Simulation summary

## Au3Ag2Sn2 (C2/m)
DFT-PBEsol results
bulk modulus: 93 GPa